YLaSi2 in No. 26 / PBEsol / bulk modulus: 84 GPa
BaRhGeSi2 in No. 107 / AM05 / energy of formation: -0.64 eV per atom
ordered Ba0.5Ca0.5Te in No. 160 / HSE06 / calculated smallest direct gap: 2.836 eV
A15 Mo3Ir / TPSS / density of states within about 0.2 eV of the Fermi level: 1.206 states/eV per atom
Hf2TiRh in No. 123, constrained to the Hf2MnRh lattice / PBEsol / lowest optical phonon at the zone centre (negative if imaginary): 100.8 cm⁻¹
Zr5Te in No. 12 / r²SCAN / energy of formation: -0.27 eV per atom
MgZn4Se2Te3 in No. 160, +1% strain applied along the [1-100] axis / r²SCAN / lowest optical phonon at the zone centre (negative if imaginary): 28.61 cm⁻¹
LuInSe2 in No. 38 / r²SCAN / lowest optical phonon at the zone centre (negative if imaginary): 37.72 cm⁻¹
MnPd5P in No. 123 / PBEsol+DMFT / calculated band gap: 0.00 eV
MgZn4STe4 in I-4 / HSE06 / volume: 27.8 Å³ per atom
Si2CGe in No. 31, +1.2% strain applied along the [010] axis / r²SCAN / lattice constant a: 3.342 Å / lattice constant b: 6.360 Å / lattice constant c: 5.607 Å / density: 3.924 g/cm³ / mean distance to the nearest neighbour: 2.032 Å / shortest distance from Si to its first shell of neighbours: 1.923 Å
Sc2Ni2Ge in No. 71, +1% isotropic strain within the (010) plane / PBEsol+DMFT / largest lasting moment of a d shell in the paramagnet: 0.028 μB / largest instantaneous moment of a d shell: 0.993 μB / mass enhancement of the quasiparticles: 1.082
Ce4Mn4SiGe3 in I4mm, at 15 GPa / r²SCAN (remark: doubtful: two programs disagree under PBEsol) / density of states within about 0.4 eV of the Fermi level: 1.425 states/eV per atom
SbS2 in No. 12, -0.5% isotropic strain within the (001) plane / HSE06+D3(BJ) / calculated band gap: 1.04 eV
Mn2B2Si in Cmmm / LDA / volume: 8.1 Å³ per atom
NiAs-type scandium monotelluride in No. 194, +2% strain applied along the [1-100] axis / LAK / density of states within about 0.2 eV of the Fermi level: 0.777 states/eV per atom
MgFeNi2C in No. 123 / MS-PBEl (remark: doubtful: it includes the strain energy of another functional's geometry) / energy of formation: 0.00 eV per atom
ordered Hg0.5Zn0.5Te in No. 122, at p = 3 GPa / PET-OMAD-S (machine-learned potential) (remark: without LO-TO splitting) / top optical phonon: 207 cm⁻¹
Zn2SnSe4 in I-4, at 6 GPa / PBEsol (remark: doubtful) / static permittivity: 12.7
SrAgBi in No. 186 / mBEEF (remark: doubtful: it relaxed to a cell whose proportions differ from the given one's by over 8%) / energy of formation: -0.74 eV per atom
Pt4AlGe3 in No. 6 / PET-OMAD-S (machine-learned potential) / elastic Debye temperature: 266.8 K
BeAgVO4 in No. 82 / PET-OMat-S (machine-learned potential) / elastic constant C44: 27.00 GPa / Poisson's ratio (Hill average): 0.313 / longitudinal speed of sound in a polycrystal: 5.088 km/s / transverse speed of sound in a polycrystal: 2.656 km/s / elastic Debye temperature: 371.4 K
GaAl4Sb2As3 in R3m / PET-OMat-S (machine-learned potential) / shear modulus (Hill average): 32.68 GPa / Young's modulus (Hill average): 81.95 GPa / elastic constant C11: 101.7 GPa / elastic constant C12: 33.17 GPa / elastic constant C13: 28.29 GPa / elastic constant C33: 116.7 GPa
CsNa2Bi in No. 59, -1.5% strain applied along the [010] axis / PBEsol (remark: without LO-TO splitting) / top optical phonon: 179 cm⁻¹